| formula | symmetry | case | method | remark | result |
|---|---|---|---|---|---|
| CuSb2Si | #123 | at 4 GPa | GGA-PBEsol | - | electronic density of states near the Fermi level (within about 0.2 eV) 0.484 states/eV per atom |
| Heusler AlRu2Ti | #225 | - | GGA-PBE | - | electronic density of states near the Fermi level (within about 0.2 eV) 0.906 states/eV per atom; mean carrier speed at the Fermi energy 3.296 10⁵ m/s; Voigt–Reuss–Hill shear modulus 93.51 GPa; Hill Young's modulus EH 244.4 GPa; elastic stiffness constant C11 333.1 GPa; elastic stiffness constant C12 149.4 GPa |
| ordered Hf1.5Ti0.5AlC | #156 | - | vdW-DF-C09 | - | electronic density of states near the Fermi level (within about 0.2 eV) 0.322 states/eV per atom |
| PtIr2NiSi4 | Pm | - | r²SCAN | - | electronic density of states near the Fermi level (within about 0.2 eV) 0.164 states/eV per atom |
| BaS6SnTi2 | #123 | - | SCAN | doubtful | electronic density of states near the Fermi level (within about 0.2 eV) 0.181 states/eV per atom |
| hcp copper | - | started as P-3m1 | r2SCAN+D3(BJ) | - | electronic density of states near the Fermi level (within about 0.2 eV) 0.318 states/eV per atom; mean carrier speed at the Fermi energy 10.01 10⁵ m/s |
| rutile-type palladium difluoride | - | - | GGA-PBEsol | - | electronic density of states near the Fermi level (within about 0.2 eV) 0.805 states/eV per atom |
| CrLa2O6V | #123 | - | r²SCAN | - | electronic density of states near the Fermi level (within about 0.2 eV) 0.230 states/eV per atom; spin polarization near the Fermi level 100 %; maximum site-projected spin moment 2.734 μB |
| CoAgAl6 | P-6m2 | - | GGA-PBE | - | electronic density of states near the Fermi level (within about 0.2 eV) 0.498 states/eV per atom |
| body-centered cubic potassium metal | - | - | LDA | - | electronic density of states near the Fermi level (within about 0.2 eV) 0.720 states/eV per atom; mean carrier speed at the Fermi energy 8.152 10⁵ m/s |
| Ag3Sb | #221 | at 15 GPa | LDA | - | electronic density of states near the Fermi level (within about 0.2 eV) 0.266 states/eV per atom |
| Ta2Si (ditantalum silicide) | #164 | - | r²SCAN | - | electronic density of states near the Fermi level (within about 0.2 eV) 0.358 states/eV per atom; mean carrier speed at the Fermi energy 4.973 10⁵ m/s |
| WAs2 (tungsten diarsenide) | #12 | -2.4% biaxial strain in the (010) plane | PW91 | - | electronic density of states near the Fermi level (within about 0.2 eV) 0.408 states/eV per atom |
| CHfNNb | #160 | +3% biaxial strain in the (0001) plane | GGA-PBEsol | - | electronic density of states near the Fermi level (within about 0.2 eV) 0.351 states/eV per atom; mean carrier speed at the Fermi energy 6.544 10⁵ m/s; strain-induced change in total energy 32.86 meV per atom; direction-averaged in-plane stress σip (positive for tension) 15.18 GPa |
| C2MoTi | #123 | - | r²SCAN | - | electronic density of states near the Fermi level (within about 0.2 eV) 0.398 states/eV per atom; mean carrier speed at the Fermi energy 6.446 10⁵ m/s; Voigt–Reuss–Hill shear modulus 221.2 GPa; Hill Young's modulus EH 536.5 GPa; elastic stiffness constant C11 597.8 GPa; elastic stiffness constant C12 201.2 GPa |
| CoPtNi2Si4 | Pm | +1.2% biaxial strain in the (001) plane | r²SCAN | - | electronic density of states near the Fermi level (within about 0.2 eV) 0.270 states/eV per atom; strain-induced change in total energy 3.798 meV per atom; direction-averaged in-plane stress σip (positive for tension) 3.922 GPa |
| CoGa5Lu | #123 | -3% uniaxial strain along [001] | GGA-PBE | - | electronic density of states near the Fermi level (within about 0.2 eV) 0.313 states/eV per atom; strain-induced change in total energy 6.823 meV per atom; applied uniaxial stress (σ > 0 for tension) -4.264 GPa |
| CoGe2PdPt2Si2 | #107 | +1.5% biaxial strain in the (001) plane, other dimensions held | revPBE | - | electronic density of states near the Fermi level (within about 0.2 eV) 0.239 states/eV per atom; strain-induced change in total energy 6.093 meV per atom; direction-averaged in-plane stress σip (positive for tension) 4.246 GPa |
| MoVZn6 | #123 | +0.8% biaxial strain in the (100) plane | vdW-DF | - | electronic density of states near the Fermi level (within about 0.2 eV) 0.361 states/eV per atom; strain-induced change in total energy 1.169 meV per atom; direction-averaged in-plane stress σip (positive for tension) 1.541 GPa |
| Zr3CN | R-3 | - | GGA-PBEsol | - | electronic density of states near the Fermi level (within about 0.2 eV) 0.726 states/eV per atom |
| ordered Hf0.25Ti0.75N | #166 | +1% uniaxial strain along [0001] | SCAN | - | electronic density of states near the Fermi level (within about 0.2 eV) 0.371 states/eV per atom |
| TaW | #65 | on the lattice of HfW | GGA-PBEsol | - | electronic density of states near the Fermi level (within about 0.2 eV) 0.861 states/eV per atom; mean carrier speed at the Fermi energy 5.631 10⁵ m/s |
| C2TiV | #166 | on the lattice of TiTaC2 | r2SCAN+rVV10 | - | electronic density of states near the Fermi level (within about 0.2 eV) 0.440 states/eV per atom |
| GeSi3Sn2 | #44 | +1.6% uniaxial strain along [001], other dimensions held | GGA-PBEsol | - | electronic density of states near the Fermi level (within about 0.2 eV) 0.106 states/eV per atom; strain-induced change in total energy 1.973 meV per atom; applied uniaxial stress (σ > 0 for tension) 1.599 GPa |